GdCuO2 (R-3m) was studied in SevenNet-l3i5 (machine-learned potential), where its softest optical mode frequency at q = 0 (negative if unstable) equals 108.8 1/cm.